Calculated properties

LDA gives wurtzite AlN with Y on 8.33% of the cation sites, with the dopants filling adjacent basal planes in turn (stress-free, Al44Y4N48 cell) a vL along c at constant D of 9.92 km/s.